DFT results

formula & symmetry & system & functional & remark & result \\
\hline
Ag8In2Sn & P-1 & neutral Sn-on-In antisite, 33-atom cell, from the pure elements & HSE06 & doubtful: it includes the strain energy of another functional's geometry & formation enthalpy 0.32 eV \\
FePb2 & I4/mcm & - & SevenNet-l3i5 (machine-learned potential) & - & bulk modulus 77 GPa \\
MgZr3N & Pmmm & neutral Zr vacancy (V_Zr) (site 2 of 2), 30-atom cell, from the pure elements & PBEsol & - & formation enthalpy 2.88 eV \\
(101)-oriented Sc4Rh5In surface & P4/mmm & 12.6 Å film & r2SCAN & - & avg. NN distance rNN 2.659 angstrom; film thickness (nucleus to nucleus) 11.74 angstrom; min. internuclear distance 2.509 angstrom \\
SiTe2 & P21/c & sheet, 2 layers & r2SCAN+rVV10 & - & conduction band minimum below the vacuum level 3.95 eV \\
Zr2ZnSi & Amm2 & neutral Zr vacancy (V_Zr) (next to 4 Si and 3 Zn), 28-atom cell, from the pure elements & HSE06 & doubtful: it includes the strain energy of another functional's geometry & formation enthalpy 4.59 eV \\
ordered Rb0.8K0.2F & I4/m & - & HISS & doubtful & hole effective mass (harmonic mean over directions) 2.682 m_0 \\
Ti2MnFe & Fm-3m & - & PBEsol & - & cell volume per atom 12.5 Å³ per atom \\
(101)-oriented ScHfAg4 surface & P4/mmm & 13.0 Å film & LDA (VWN) & doubtful: it includes the strain energy of another functional's geometry & E_surf 2.02 J m⁻² \\
PdAuIn & R-3m & (11-20) surface, 4.4 Å film & r2SCAN+SOC & - & density of states N(E) averaged over approximately EF ± 0.2 eV 0.532 states/eV per atom \\
(10-10)-oriented Y3Pt2AgIn3 surface & P-62m & 13.3 Å film & TM & - & density of states N(E) averaged over approximately EF ± 0.2 eV 0.653 states/eV per atom \\
FeIrPt6 & C2/m & - & PBEsol & - & a-axis length 5.458 angstrom; b-axis length 5.457 angstrom; cell length c 8.273 angstrom \\
(110)-oriented Mn3Pt2Ni5 surface & Pmmm & 8.4 Å film & PBEsol & - & density of states N(E) averaged over approximately EF ± 0.2 eV 1.265 states/eV per atom; spin polarization around the Fermi energy 0.95 %; maximum local spin moment 3.660 μB \\
In6Al2P5As3 & P1 & Sn substituting for P (site 3 of 5), 1 in 10 & DD-RSH-CAM & - & calculated max. energy gap near EF 0.502 eV; calculated ε(lowest unoccupied) − ε(highest occupied) 0.000 eV \\
(11-20)-oriented LiNbO2 surface & R3m & 8.7 Å film & HISS+SOC & - & conduction band minimum below the vacuum level 2.38 eV \\
RbMgBi & P4/nmm & neutral Mg vacancy (V_Mg), 24-atom cell, from the pure elements & r2SCAN & - & formation enthalpy 2.28 eV \\